Within r²SCAN, CuReO4 (space group I41cd) is found to have an enthalpy of formation of -1.4 eV atom⁻¹.
Bi2CaO6Sn (space group R3) was studied in WC (remark: doubtful: it includes the strain energy of another functional's geometry), where its enthalpy of formation equals -1.8 eV atom⁻¹.
Within PET-MAD-S 1.6 (machine-learned potential), ordered Cd0.25Hg0.5Zn0.25Te (space group R3m) is found to have an enthalpy of formation of -0.4 eV atom⁻¹.
C6Nb2Ta3W (space group P3m1) was studied in r²SCAN, where its enthalpy of formation equals -0.6 eV atom⁻¹.
CrPt12Zn3 (space group P4/mmm) was studied in PET-OMat-S (machine-learned potential), where its enthalpy of formation equals -0.3 eV atom⁻¹.
Ag8In2PbSb4Sn (space group Cmmm) was studied in GGA-PBEsol, where its enthalpy of formation equals 0.1 eV atom⁻¹.
Within MACE-MPA-0 (machine-learned potential), ordered InP0.5Sb0.5 (space group P-4m2) is found to have an enthalpy of formation of 0.2 eV atom⁻¹.
Within GGA-PBEsol, Hf3N4Sc2 (space group P-3m1) is found to have an enthalpy of formation of -1.8 eV atom⁻¹.
Within MACE-MPA-0 (machine-learned potential), AlAs3Ga2 (space group Cmc2_1) (Cmc21-type order, 56% pairs of dissimilar atoms) is found to have an enthalpy of formation of -0.4 eV atom⁻¹.
Ti3NbN2 (space group Imma) was studied in SevenNet-l3i5 (machine-learned potential), where its enthalpy of formation equals -1.3 eV atom⁻¹.
Within r²SCAN, AgBrGa2S3 (space group Cm) is found to have an enthalpy of formation of -0.8 eV atom⁻¹.
rubidium uranate (space group Cmmm) was studied in MS-PBEl, where its enthalpy of formation equals -2.5 eV atom⁻¹. When Rb2UO4 (I4/mmm) is measured, the formation enthalpy is -1922.7 kJ/mol (298.15 K, solution calorimetry).
cubic LaAlO3 (space group Pm-3m) was studied in GGA-PBEsol, where its enthalpy of formation equals -3.4 eV atom⁻¹. Experimentally, LaAlO3 (perovskite, R-3c) has a formation enthalpy of -1801.6 kJ/mol, or -3.7345 eV/atom (298 K).
ordered GaAs0.875Sb0.125 (space group I-42m) was studied in r²SCAN, where its enthalpy of formation equals -0.4 eV atom⁻¹.
Within TM, ZnAsP (space group P3m1) is found to have an enthalpy of formation of 0.1 eV atom⁻¹.
Within GGA-PBEsol, ZnCu2SiTe3S (space group Pc) is found to have an enthalpy of formation of -0.2 eV atom⁻¹.
C14H4Te12 (space group P-1) was studied in rVV10, where its enthalpy of formation equals 0.6 eV atom⁻¹.
Al4NbRu5 (space group P4/mmm) was studied in PET-OMat-S (machine-learned potential), where its enthalpy of formation equals -0.6 eV atom⁻¹.
CNa4OSr (space group P-6m2) was studied in MACE-MPA-0 (machine-learned potential), where its enthalpy of formation equals 0.1 eV atom⁻¹.
Within GGA-PBEsol, ordered La2Rh2Al0.5In0.5 (space group C2/m) is found to have an enthalpy of formation of -0.7 eV atom⁻¹.
Within rMS-RPBEl, Pb4Te7Zn3 (space group R3m) (remark: doubtful: it includes the strain energy of another functional's geometry) is found to have an enthalpy of formation of -0.2 eV atom⁻¹.
Within SevenNet-l3i5 (machine-learned potential), CsF6KSn (space group P312) is found to have an enthalpy of formation of -2.8 eV atom⁻¹.
ordered Ta0.5Nb0.5Mo (space group Pmmm) was studied in r²SCAN, where its enthalpy of formation equals -0.1 eV atom⁻¹.
Within r²SCAN, Ti2VZr (space group P4/mmm) is found to have an enthalpy of formation of 0.1 eV atom⁻¹.